DFT results

rhombohedral lanthanum aluminate, hafnium-on-aluminum substitution adjacent to a lanthanum vacancy, in its lowest form at each charge; DD-r2SCAN (remark: rough, as the host's stress is far from linear; not checked against measurements); pressure coefficient of the transition level's height above the valence band (-1/-2) -4 meV/GPa; pressure coefficient of the transition level's depth below the conduction band (-1/-2) -4 meV/GPa